Simulation summary

Within DFT (r2SCAN), LaRhSi₃ (I4mm) is found to have an interband imaginary permittivity ε″ at 0.5 eV of 33, an interband imaginary permittivity ε″ at 0.75 eV of 36, an interband imaginary permittivity ε″ at 1 eV of 27, an interband imaginary permittivity ε″ at 1.25 eV of 31, an interband imaginary permittivity ε″ at 1.5 eV of 33 and an interband imaginary permittivity ε″ at 2 eV of 19.
CaRuAs₂ (P4/nmm) was studied in DFT (r2SCAN), where its interband imaginary permittivity ε″ at 3 eV equals 10 and its interband imaginary permittivity ε″ at 5 eV equals 5.3.
Ba₃In₄Bi₂ (C2/m) was studied in r2SCAN+rVV10, where its interband imaginary permittivity ε″ at 3 eV equals 15 and its interband imaginary permittivity ε″ at 5 eV equals 4.8.
Ta2NbSb (P42/mmc) was studied in DFT (r2SCAN), where its interband imaginary permittivity ε″ at 0.5 eV equals 81, its interband imaginary permittivity ε″ at 0.75 eV equals 55, its interband imaginary permittivity ε″ at 1 eV equals 39, its interband imaginary permittivity ε″ at 1.25 eV equals 32, its interband imaginary permittivity ε″ at 1.5 eV equals 32 and its interband imaginary permittivity ε″ at 2 eV equals 24.
TaPd2Cu (I4/mmm) was studied in DFT (r2SCAN), where its interband imaginary permittivity ε″ at 3 eV equals 21 and its interband imaginary permittivity ε″ at 5 eV equals 11.
LaY₂AlO (P4/mmm) was studied in DFT (r2SCAN), where its interband imaginary permittivity ε″ at 3 eV equals 8.2 and its interband imaginary permittivity ε″ at 5 eV equals 4.8.
Within DFT (r2SCAN), MgRh₂Sb (I4/mmm) is found to have an interband imaginary permittivity ε″ at 0.5 eV of 16, an interband imaginary permittivity ε″ at 0.75 eV of 21, an interband imaginary permittivity ε″ at 1 eV of 20, an interband imaginary permittivity ε″ at 1.25 eV of 16, an interband imaginary permittivity ε″ at 1.5 eV of 12 and an interband imaginary permittivity ε″ at 2 eV of 14.
BaCaZn2Ga2 (P-3m1) was studied in DFT (r2SCAN), where its interband imaginary permittivity ε″ at 3 eV equals 11 and its interband imaginary permittivity ε″ at 5 eV equals 4.9.
Within DFT (r2SCAN), YCoSi₃ (Cmmm) is found to have an interband imaginary permittivity ε″ at 3 eV of 16 and an interband imaginary permittivity ε″ at 5 eV of 12.
HfZrPd (I4mm) was studied in DFT (r2SCAN), where its interband imaginary permittivity ε″ at 3 eV equals 16 and its interband imaginary permittivity ε″ at 5 eV equals 13.
Within DFT (r2SCAN), Mg6IrPd2 (P-3m1) is found to have an interband imaginary permittivity ε″ at 3 eV of 8.1 and an interband imaginary permittivity ε″ at 5 eV of 4.3.
Mo3NiPtN (P213) was studied in DFT (r2SCAN), where its interband imaginary permittivity ε″ at 0.5 eV equals 126, its interband imaginary permittivity ε″ at 0.75 eV equals 72, its interband imaginary permittivity ε″ at 1 eV equals 58, its interband imaginary permittivity ε″ at 1.25 eV equals 50, its interband imaginary permittivity ε″ at 1.5 eV equals 51 and its interband imaginary permittivity ε″ at 2 eV equals 40.